First-principles data

## YbCo2Si2 (I4/mmm)
r²SCAN results
computed electronic band gap: 0.00 eV

## Bi2CoTiO6 (Pm, #6)
r2SCAN+U results
average net Bader charge per Bi atom: 1.93 e
average net Bader charge per Co atom: 1.40 e
average net Bader charge per Ti atom: 2.30 e
average net Bader charge per O atom: -1.26 e

## FeOF3 (P-1, #2)
r2SCAN+U+rVV10 results
bulk modulus B0: 29 GPa

## CaRu4Sn6 (I-42m, #121)
r²SCAN results
reflectance dip wavelength: 670 nm
reflectance at the dip: 39 %

## Ba7Sr4Ca (C2/m, #12)
r²SCAN results
D(EF): 0.88 per eV per atom

## BaS3 (Aea2, #41)
r2SCAN+rVV10 results
shortest S–S bond length: 2.08 angstrom
nearest-neighbour bond length d(Ba–S): 3.12 angstrom

## As2Se3 (P2_1/m, #11)
r2SCAN+rVV10 results
bulk modulus B0: 29 GPa
experiment: As2Se3 (amorphous): bulk modulus = 14 GPa

## CaNiZn (Pnma, #62)
r²SCAN results
3d orbital population per Ni atom (occupied states): 9.2
centre of gravity of the occupied Ni 3d states with respect to the Fermi energy: -1.45 eV
3d orbital population per Zn atom (occupied states): 10
centre of gravity of the occupied Zn 3d states with respect to the Fermi energy: -7.27 eV

## Ag7MgF12 (R-3, #148)
r²SCAN results
net magnetization: 0.15 μ_B/atom

## La2B3C2 (Cmmm, #65)
r²SCAN results
nearest-neighbour bond length d(B–C): 1.44 angstrom
nearest-neighbour bond length d(La–C): 2.71 angstrom

## CoAlSi (F-43m, #216)
r²SCAN results
D(EF): 0.62 per eV per atom

## La3AcO4Cl4 (Pmm2, #25)
r²SCAN results
EFG tensor eigenvalue Vzz for Ac: 6.15 ×10²¹ V/m²
ηQ(Ac): 0.05